Q: What does r²SCAN+SOC give for ScPTe (P4/nmm)?
A: The DOS near E_F (about ±0.2 eV) is 0.420 states/eV per atom.

Task: estimate the r²SCAN result for Ta2Nb2CN3 (Cm) (-2% uniaxial strain along [100]).
Answer: DOS near E_F (about ±0.2 eV) 0.309 states/eV per atom, strain energy E_s 7.523 meV per atom and σ (uniaxial, tension positive) -11.14 GPa

Q: What does LAK give for YSb (Pm-3m) (on the lattice of LaSb)?
A: The DOS near E_F (about ±0.2 eV) is 0.627 states/eV per atom.

Q: What does GGA-PBEsol give for rhombohedral Nb₆V (No. 148) (+1.5% biaxial strain parallel to (0001))?
A: The DOS near E_F (about ±0.2 eV) is 1.500 states/eV per atom, the strain energy E_s is 3.655 meV per atom and the average in-plane stress (tensile positive) is 2.111 GPa.

Task: estimate the SG4 result for Ba2CuPd3Zn4 (C222) (+1% uniaxial strain along [100]).
Answer: DOS near E_F (about ±0.2 eV) 0.457 states/eV per atom

Q: What does GGA-PBEsol give for tetragonal BaIrGe (No. 129)?
A: The DOS near E_F (about ±0.2 eV) is 0.741 states/eV per atom.

Task: estimate the DFT-LDA result for cubic V₃Ge (No. 223) (lattice parameters set to V₃Sn values).
Answer: DOS near E_F (about ±0.2 eV) 1.698 states/eV per atom

Task: estimate the MS2 result for monoclinic NbW₂S₆ (No. 8) (remark: doubtful: the average over energy may be far from the value at the Fermi level itself, and can even change the other way).
Answer: DOS near E_F (about ±0.2 eV) 0.316 states/eV per atom

Q: What does GAM give for Mo2B (P-31m) (on the lattice of Mo2C)?
A: The DOS near E_F (about ±0.2 eV) is 0.539 states/eV per atom.

Task: estimate the MS2 result for cubic K₂TaBr₆ (No. 225) (-0.75% biaxial strain parallel to (001)).
Answer: DOS near E_F (about ±0.2 eV) 0.985 states/eV per atom

Q: What does AM05 give for ZrTaW2C4 (C2/m) (at 4.5 GPa)?
A: The DOS near E_F (about ±0.2 eV) is 0.240 states/eV per atom.

Q: What does r²SCAN give for orthorhombic ScTe₂ (No. 71)?
A: The DOS near E_F (about ±0.2 eV) is 0.301 states/eV per atom.